DFT results

With DFT-PBEsol, we obtain for IrF4 (Fdd2) a mean atomic volume of 13.1 Å³/atom.